DFT results

formula	space group	theory	lattice vibrational free energy at 50 K [meV atom⁻¹]	lattice vibrational free energy at 100 K [meV atom⁻¹]	lattice vibrational free energy at 200 K [meV atom⁻¹]	lattice vibrational free energy at 298 K [meV atom⁻¹]	lattice vibrational free energy at 600 K [meV atom⁻¹]	lattice vibrational free energy at 1000 K [meV atom⁻¹]
Ba3CrZr2O9	C2/m	r²SCAN+U	55	53	42	23	-76	-263